Simulation summary

Task: estimate the DFT-r2SCAN result for a Zn atom (bonded to 4 O; 3.23 Å from the defect) at interstitial H (charge +1; as a hydroxyl; nearest metals Zn at 2.3 Å, Zn at 2.4 Å, Ga at 2.5 Å, Zn at 2.5 Å and Zn at 2.6 Å) in amorphous GaZnO_x (Ga/Zn = 1/2) (remark: not checked against measurements; a learned potential made the glass; without the cell's charged background, about 0.2 eV higher per unit of positive charge; with the core hole its sign may differ).
Answer: Zn 1s binding energy shift without final-state effects, relative to the Zn average in the defect-free film -0.44 eV and initial-state contribution to the Zn 1s binding energy shift, referenced to the same atom with no defect present -0.04 eV

Q: What does DFT-HSE06 give for Al on Si's site in HfSiO4 (I41/amd)?
A: The nearest-neighbor Al-O distance (charge state 0) is 1.70 Å, the Al displacement from the ideal lattice site, charge state 0 is 0.16 Å, the nearest-neighbor Al-O distance (charge state -1) is 1.73 Å and the Al displacement from the ideal lattice site, charge state -1 is 0.00 Å.

Q: What does DFT (LDA) give for a 5-layer stack of WS2 in AbA BcB AbA BcB CaC stacking (sites lettered from the bottom, anions in capitals) (remark: not checked against measurements)?
A: The mean on-site electrostatic potential of layer 2 with respect to that of layer 1 (layers labeled from the bottom) is -65.6 mV, the mean on-site electrostatic potential of layer 3 with respect to that of layer 2 (layers labeled from the bottom) is 76.5 mV, the mean on-site electrostatic potential of layer 4 with respect to that of layer 3 (layers labeled from the bottom) is -77.7 mV and the mean on-site electrostatic potential of layer 5 with respect to that of layer 4 (layers labeled from the bottom) is -91.0 mV.

Q: What does HSE06 on r2SCAN geometries give for an O atom (bonded to 1 Ga and 2 Zn; to 1 In, 1 Ga and 2 Zn without the defect; 2.76 Å from the defect) at interstitial H (charge -1; as a hydroxyl; nearest metals Zn at 2.3 Å, Ga at 2.5 Å, Zn at 2.8 Å, Ga at 2.9 Å and Ga at 3.2 Å) in non-crystalline InGaZnO4 (remark: such values missed their lab check; a learned potential made the glass; it may ionize in a larger cell; metals trap two of the electrons, and in HSE06 such forms are almost never as stable as charge +1; includes a lasting rearrangement of the glass; the sign means little, as η is near 1)?
A: The ¹⁷O NMR quadrupolar coupling parameter C_Q is 5.75 MHz.

Q: What does transition-state theory on rev-vdW-DF2//r2SCAN+rVV10 give for the reaction HfCp(NMe2)3 → Hf(C5H5)(NMe2)2* + NMe2* (HfCp(NMe2)3 = (cyclopentadienyl)tris(dimethylamido)hafnium) at a full inhibitor layer of HCOOH (bound by HCOOH → CHO2* + ½ H2; 6.7 per nm²) on bare Cu(111) slab (1.48 nm² cell, gas at 10 Pa) (remark: not checked against measurements; a lower path may exist; a surface atom is drawn up, over an unknown barrier; from a constrained structure, not a true saddle; the final products' energy is unknown; the inhibitors move aside, over an unknown barrier; with estimated vibrations)?
A: The common logarithm of the net per-site reaction rate in s⁻¹ at 150 °C, competition from other reactions ignored is -20.8, the common logarithm of the net per-site reaction rate in s⁻¹ at 250 °C, competition from other reactions ignored is -17.9 and the common logarithm of the net per-site reaction rate in s⁻¹ at 350 °C, competition from other reactions ignored is -15.9.

Q: What does r2SCAN-D4//ωB97X-D3(BJ) give for the reaction FeO(OH)(g) + e⁻ → Fe(OH)⁻(g) + O(g) (remark: not checked against measurements; a ground state's spin is unsure)?
A: The 0 K thermochemical limit for the reaction is 3.80 eV.

Q: What does DFT-HSE06 give for an O vacancy adjacent to Mg incorporated on the Si sublattice in α-quartz silica (charge -1, spin 1/2, about C1 symmetry, nucleus: Mg with 3 O at 1.82 to 1.85 Å, part of the defect, 3.22 Å from the atom with the most spin) (remark: the isotropic part lacks core polarization)?
A: The smallest-magnitude principal value of the ²⁵Mg hyperfine tensor is -1.99 MHz, the ²⁵Mg principal hyperfine coupling constant of intermediate magnitude is -1.99 MHz and the largest-magnitude ²⁵Mg A-tensor eigenvalue is -4.36 MHz.

Task: estimate the ωB97M-V//ωB97X-D3(BJ) result for the gas-phase dissociative electron attachment e⁻ + GeF4(thf) → GeF4⁻ + THF (thf: tetrahydrofuran) (remark: not checked against measurements).
Answer: 0 K thermochemical limit for the reaction -0.87 eV

Task: estimate the r2SCAN on r2SCAN+rVV10 geometries result for a surface Ir atom (bonded to 9 Ir, and to Cl of the adsorbate; level with the adsorbate-free surface's top heavy atom; one of 5 alike) beside reacted GeCl4 (split into Cl3Ge (on Ir) and Cl (on Ir)) on Ir(111) (clean surface) (coverage 0.98 per nm²) (remark: other products may be lower).
Answer: ground-state partial charge on Ir from Bader analysis 0.05 e, Q_Bader of Ir (final state, incl. core-hole charge) -0.10 e and spread of the Ir 4f7/2 initial-state shifts across like atoms (highest minus lowest) 0.15 eV

Q: What does DFT-r2SCAN give for N on O's site in amorphous In-Ga oxide (In:Ga = 1:2) (at an O site originally bonded to Ga at 1.83 Å, In at 2.06 Å, In at 2.15 Å) (remark: a learned potential made the glass; not checked against measurements, and a related check on crystals missed; the RPA puts such levels lower in energy; one site in one model)?
A: The (+/−) transition level below the conduction band is 0.72 eV.

Task: estimate the DFT-r2SCAN result for one H substituting for O in amorphous In-Ga-Zn oxide (In:Ga:Zn = 3:2:1) (charge -1, with H bonded to Ga at 1.59 Å, Ga at 1.96 Å, and 2.49 Å from the nearest O) (remark: a learned potential made the glass; this method's wavenumbers just missed their lab check).
Answer: highest-frequency H vibrational mode (harmonic) 1736 1/cm and q_Bader(H) -0.48 e

Task: estimate the PBEsol on r2SCAN geometries result for substitutional Zn solute on the Ga site at the (0001) growth fault (I1) in gallium nitride (P63mc) (charge -1) (remark: not checked against measurements).
Answer: dopant segregation energy at the site closest to the fault plane, taken from the side of the polar fault with the lower dopant energy, negative values meaning segregation is favored 0.073 eV and dopant segregation energy at the most favorable site near the fault, taken from the side of the polar fault with the lower dopant energy, negative values meaning segregation is favored 0.002 eV

Task: estimate the DFT-r2SCAN result for the 15 O atoms (those within 4 Å of the defect) at an O vacancy holding two H (charge 0; as two H on metals; the missing O was bonded to 1 In, 2 Ga and 1 Zn; nearest metals Ga at 1.8 Å, Ga at 2.1 Å, In at 2.1 Å, Zn at 2.6 Å and Zn at 3.6 Å) in amorphous phase of In-Ga-Zn-O with 1:2:1 cation stoichiometry (remark: not checked against measurements; a learned potential made the glass).
Answer: average defect-induced change in the initial-state O 1s binding energy of the same atoms 0.02 eV

Q: What does harmonic transition-state theory on RPBE//rev-vdW-DF2 give for CH3C(O)2CHC(CH3)O(a) → CH3C(CH)O(a) + CH3C(O)O(a) on the cobalt (0001) surface?
A: The log10 of the forward rate constant in s⁻¹ at 200 °C is 10.0, the log10 of the forward rate constant in s⁻¹ at 300 °C is 10.6, the log10 of the forward rate constant in s⁻¹ at 400 °C is 11.1 and the common logarithm of the rate constant of the back reaction in s⁻¹ per site, at 300 °C and unit coverages is -1.9.

Task: estimate the ωB97M-V//PBE0-D3(BJ) result for the gas-phase reaction Ge(CF3)Cl3 → Ge(CF3)Cl2 + Cl.
Answer: ΔH_diss(298 K) of the bond 379.0 kJ/mol, G(products) − G(reactants) at 298 K and 1 bar 334 kJ/mol, G(products) − G(reactants) at 500 K and 1 bar 303 kJ/mol and G(products) − G(reactants) at 700 K and 1 bar 272 kJ/mol

Task: estimate the RPBE//rev-vdW-DF2 result for the reaction MoOCl4* → MoCl4* + O* on Mo(110) precovered with 5.3 NH per nm² (1.12 nm² cell) (remark: the layer rearranges into a higher form than its reference, and a lower one may exist; a pose with a barely broken bond is lower; an adsorbed state may be short-lived; it may split as it lands).
Answer: forward barrier Ea,fwd, referenced to the adsorbed reactant 0.13 eV

Q: What does ωB97M-V/SMD//B3LYP-D4 give for the aqueous reaction NH3 + Si(NH2)3(NHSiH3) → SiH3(NH2) + Si(NH2)4 (undissociated molecules at 1 mol/L in pure water, no explicit solvent) (remark: checked against only a few measurements)?
A: The reaction free energy at 25 °C is 11.3 kJ/mol and the ΔE_rxn (electronic) is 17.7 kJ/mol.

Task: estimate the ωB97M-V//ωB97X-D3(BJ) result for the polar dissociation of an isolated TiF(NH2) molecule to TiF⁺ and NH2⁻ by electron impact (remark: not checked against measurements).
Answer: 0 K thermochemical limit for the reaction 10.15 eV

Q: What does r2SCAN ΔSCF on r2SCAN+rVV10 geometries give for a surface Si atom (bonded to 4 N; 3.6 Å below the adsorbate-free surface's top heavy atom) beside intact adsorbed BuNH2 on amorphous Si3N4 with 4.3 NH2 and 4.3 NH per nm² (coverage 0.86 per nm²) (remark: its lab check passed, but had no case like this; one small patch, and a learned potential made the glass; the surface is metastable, as it has a lower form; a bond of the surface opens)?
A: The Si 2p3/2 core-electron binding energy (CEBE) from the adsorbate-free substrate's vacuum level on a scale anchored to one measured line is 105.39 eV, the binding energy offset of the silicon 2p3/2 photoemission peak from the substrate's own peak is 0.16 eV, the initial-state component of the Si 2p3/2 binding energy shift with respect to the substrate line is 0.19 eV and the Si 2p3/2 core-level shift from the substrate line (final-state part only) is -0.03 eV.

Q: What does optB86b-vdW on r2SCAN geometries give for Cu migration by the interstitial mechanism in VN (P-6m2) (remark: not checked against measurements)?
A: The migration barrier in all three dimensions is 2.97 eV and the dissolution energy of Cu at the rate-limiting saddle point (reference: bulk copper) is 11.57 eV.

Task: estimate the RPBE ΔSCF on r2SCAN+rVV10 geometries result for a surface Ru atom (bonded to H, O and 9 Ru; 1.1 Å below the adsorbate-free surface's top heavy atom; one of 3 alike) beside reacted HCl (split into Cl (on Ru) and H (on Ru)) on Ru(0001), with a quarter layer of O in hcp hollows (2×2) (coverage 0.99 per nm²) (remark: other products may be lower).
Answer: EB(Ru 3d5/2) (EF = 0, calibrated to one experimental line) 280.09 eV and binding energy offset of the ruthenium 3d5/2 photoemission peak from the substrate's own peak 0.10 eV

Q: What does harmonic transition-state theory on RPBE//rev-vdW-DF2 give for the reaction C2H2* → 2 CH* on Ni/Si-terminated NiSi(111)?
A: The log10 of the forward rate constant in s⁻¹ at 200 °C is -5.0, the log10 of the forward rate constant in s⁻¹ at 300 °C is -1.9, the log10 of the forward rate constant in s⁻¹ at 400 °C is 0.4, the common logarithm of the rate constant of the back reaction in s⁻¹ per site, at 300 °C and unit coverages is 0.0 and the log10 of the probability of reaction per surface impingement from the gas at 300 °C is -0.4.

Q: What does ωB97M-V//r2SCAN+rVV10 give for the reaction Si2H6(g) + H* → SiH3* + SiH4(g) (exchange with a surface group; the molecule's Si atom gives one of its own H atoms to the leaving group, and takes the surface's) at a surface Si atom that is rebonded to a step on hydrogen-covered silicon (001)-2×1 surface containing rebonded SB steps (4.73 nm² cell) (remark: not checked against measurements)?
A: The adsorption energy before reaction (negative if bound) is -0.53 eV, the energy change on going from the separated reactants to the separated products is -0.32 eV, the reaction energy from separated reactants to adsorbed products, before desorption is -0.60 eV and the product desorption energy is 0.28 eV.

Q: What does LAK on r2SCAN geometries give for an O atom (neighbours Ga at 1.83 Å (which has 3 O), Ga at 1.88 Å (4 O), Zn at 2.09 Å (4 O); 2.86 Å from the defect) at an O vacancy (charge +1; the missing O was bonded to 1 Ga and 2 Zn; nearest metals Ga at 1.7 Å, Zn at 1.9 Å, Zn at 2.8 Å, Ga at 3.3 Å and Zn at 3.4 Å) in amorphous phase of In-Ga-Zn-O with 1:1:4 cation stoichiometry (remark: not checked against measurements; a learned potential made the glass; this form is never the stable one in HSE06)?
A: The Fermi contact coupling A_iso of ¹⁷O is -40.4 MHz, the ¹⁷O hyperfine tensor eigenvalue closest to zero is -24.1 MHz, the ¹⁷O hyperfine coupling Ayy (intermediate-magnitude principal value) is -24.5 MHz and the ¹⁷O HFC tensor principal value of greatest magnitude is -72.7 MHz.

Q: What does r2SCAN (VASP) give for substitutional Sn on the Si site at the (5,3) triple Shockley stacking fault on the (0001) plane in silicon carbide (P63mc) (4H polytype, Zhdanov numbers counted towards the Si face, charge 0)?
A: The relaxation volume far from the fault is 9.7 Å³.

Q: What does PBE0-D3(BJ)//ωB97X-D3(BJ) give for gaseous CH2C≡CH (name: propargyl radical) (remark: not checked against measurements)?
A: The ionization energy without geometry relaxation is 8.77 eV, the electron affinity at the fixed neutral geometry is 0.58 eV and the anion vertical electron detachment energy (VEDE) is 1.37 eV.

Task: estimate the LAK on r2SCAN geometries result for an O atom (bonded to 2 In, 1 Ga and 1 Zn at 1.87 to 2.31 Å) in amorphous In-Ga-Zn oxide (In:Ga:Zn = 2:3:1) (defect-free, quenched sample 1) (remark: such values missed their lab check; a learned potential made the glass).
Answer: ¹⁷O NMR quadrupolar coupling parameter C_Q 3.04 MHz

Q: What does harmonic transition-state theory on RPBE//rev-vdW-DF2 give for the surface reaction TiBr4(ads) + AlI2(ads) → AlBrI2(ads) + TiBr3(ads) on Al-terminated Al3Ti(110) (remark: the program warned about an electronic state; further bonds break past the saddle)?
A: The log10(kf/s⁻¹) at 200 °C, per site at unit coverages is 8.4, the log10(kf/s⁻¹) at 300 °C, per site at unit coverages is 9.2, the log10(kf/s⁻¹) at 400 °C, per site at unit coverages is 9.7 and the common logarithm of the rate constant of the back reaction in s⁻¹ per site, at 300 °C and unit coverages is 9.2.

Q: What does DFT-r2SCAN give for Ni_Ge at the 30° Shockley partial in germanium (Fd-3m) (Burgers vector 1/6⟨112⟩, line along ⟨110⟩, glide plane (111), core structure: glide set, with its core atoms paired along the line, one defect per 16.1 Å of line)?
A: The shortest interatomic distance from Ni in the bulk crystal (charge state -1) is 2.3 Å, the Löwdin partial charge of Ni in the bulk for the -1 charge state is 0.66 e and the Hirshfeld moment on the Ni atom in the bulk crystal (q = -1) is 1.02 μB.

Q: What does rev-vdW-DF2 give for Si-terminated C49-TiSi2(021) (unit cell with a < c < b) with an adsorbed layer of NH (1.36 nm² cell) (remark: not checked against measurements)?
A: The E_f per adsorbate at 0.7 nm⁻² (average, referenced to NH3(g) and H2(g)) is -0.88 eV, the E_f per adsorbate at 2.2 nm⁻² (average, referenced to NH3(g) and H2(g)) is -0.81 eV, the E_f per adsorbate at 3.7 nm⁻² (average, referenced to NH3(g) and H2(g)) is -0.75 eV, the E_f per adsorbate at 5.9 nm⁻² (average, referenced to NH3(g) and H2(g)) is -0.68 eV and the E_f per adsorbate at 7.4 nm⁻² (average, referenced to NH3(g) and H2(g)) is -0.60 eV.

Task: estimate the ωB97M(2)//PBE0-D3(BJ) result for the gas-phase reaction Al(acac)I2 → Al(CH3)I2 + CH3C(O)CHCO (acac: acetylacetonate) (remark: not checked against measurements).
Answer: enthalpy change for the reaction at 298 K 350.6 kJ/mol

Task: estimate the CCSD(T)//ωB97X-D3(BJ) result for gaseous HfS (name: hafnium monosulfide) (remark: not checked against measurements; includes a large, rough spin-orbit shift).
Answer: electron affinity at the fixed neutral geometry 1.04 eV, AEA 1.17 eV and anion vertical electron detachment energy (VEDE) 1.25 eV